Computed values

Calculations on the (110) surface of η-Mn3N2 (I4/mmm) (5.9 Å film) with DFT-PBEsol (remark: not the ground state) yield a surface energy of 1.13 J/m2.
Calculations on neutral C in an interstitial position in TiHf₂Ge₂ (P4/mbm) (30-atom cell) with DFT-PBEsol yield an electronic DOS in a window of about ±0.4 eV centered on the Fermi energy of 0.643 states/eV per atom.